| Crystal | Symmetry | Theory | Average interlayer spacing [Å] |
|---|---|---|---|
| ZrPtSe4 | #12 | HSE06+D3 | 6.308 |
| W3S4Te2 | #8 | r2SCAN+D3(BJ) | 6.605 |
| BiSb3Te6 | Pm | r2SCAN+D3(BJ) | 10.50 |
| MgPbBr4 | #10 | HSE06+D3 | 6.434 |
| WMo2Se3Te3 | #8 | HSE06+D3 | 6.917 |
| Hf3TaSe8 | #10 | r2SCAN+D3(BJ) | 6.214 |
| W2S3Te | #12 | r2SCAN+D3(BJ) | 6.511 |
| W2S3Se | #11 | rev-vdW-DF2 | 6.319 |
| RhMnSe4 | #10 | r2SCAN+rVV10 | 5.316 |
| ScSb3Se4Te2 | #8 | r2SCAN+D3(BJ) | 9.804 |
| PtNb2S6 | C2/m | r2SCAN+D3(BJ) | 5.826 |
| TeO3 | #12 | HSE06+D3 | 4.859 |